Simulation summary

SevenNet-0 (machine-learned potential) run on MgMn2Zn3Se6 (P-62m) (remark: doubtful: the cell and its end members may not have kept one structure) finished: energy of mixing from MgMn5Se6 and MgZn5Se6 in the P-62m structure = -13.25 meV/atom